When β-Ga₂O₃ (C2/m) is calculated with HSE06, the calculated lowest direct bandgap is 4.20 eV and the calculated electronic band gap E_g with SOC included is 4.18 eV. Experiment gives it a smallest direct gap of 4.9 eV (β, ARPES) and a band gap of 4.9 eV (bulk).

When zinc-blende ZnS is calculated with HSE06, the calculated lowest direct bandgap is 3.38 eV. Measurements on it find a band gap of 3.66 eV (zincblende, 300 K, direct).

We ran r²SCAN on cristobalite-type BPO4 (I-4) and found that its calculated lowest direct bandgap is 8.47 eV.

We ran HSE06 on BaGaGeH (P3m1) and found that its calculated lowest direct bandgap is 0.95 eV.